Simulation summary

- Pt$_{5}$Pd$_{5}$Hf$_{2}$ (C2/m): DFT (r2SCAN) EFG V$_{zz}$ (Hf) 5.90 ×10²¹ V/m², EFG asymmetry parameter η at the Hf site 0.06, absolute value of eQV_zz/h at the hafnium nucleus 481 MHz, highest Hf NQR frequency 103 MHz
- Cu$_{4}$Pt$_{4}$Ni$_{5}$ (I4/m): r2SCAN with spin–orbit coupling Pt orbital moment for magnetization along the c axis 0.068 Bohr magnetons, Pt orbital moment for magnetization along the a axis 0.072 Bohr magnetons